Simulation summary

Compound & System & Method & Remark & Theoretical band gap (counting any defect levels) [eV] \\
\hline
Ho-substituted m-phase ZrO2 (P21/c) with a Ho cation fraction of 18.8% and a compensating O-vacancy fraction of 4.69% & fully relaxed Zr26Ho6O61 supercell, one special quasi-random structure & LDA & not checked against measurements; 4f levels left out & 3.54 \\
ferroelectric Pca21-phase ZrO2 with uncompensated V_O (3.12% of O sites) & (111) film under +2% biaxial epitaxial strain, Zr32O62 cell & LDA & not checked against measurements & 1.17 \\